Calculated properties

We ran HSE on the (100) surface of La2PtGa (P21/m) (11.4 Å film) and found that its computed band gap is 0.00 eV.